First-principles data

gaseous Ag(dmae) (name: (2-dimethylaminoethoxo)silver) was studied in binary-encounter-Bethe (BEB) theory on G0W0 levels//ωB97X-D3(BJ) (remark: not checked against measurements), where its total electron-impact ionization cross section at 8 eV equals 0.0858 Å², its total electron-impact ionization cross section at 10 eV equals 0.789 Å², its total electron-impact ionization cross section at 12 eV equals 1.69 Å², its total electron-impact ionization cross section at 15 eV equals 4.07 Å², its total electron-impact ionization cross section at 20 eV equals 8.81 Å² and its total electron-impact ionization cross section at 30 eV equals 15.7 Å².